We ran DD-PBE0 on HSE06 geometries on the Sb(Y) defect in cubic yttrium oxide (#206) (charge -3, spin 1/2, on the Y site with 6 O at a mean 2.28 Å, about C2 symmetry, nucleus: Sb with 2 O at 2.15 to 2.16 Å, part of the defect and with the most spin) (remark: this charge is never the stable one) and found that its site spin magnetisation (Voronoi-cell integration) is 0.511 electrons.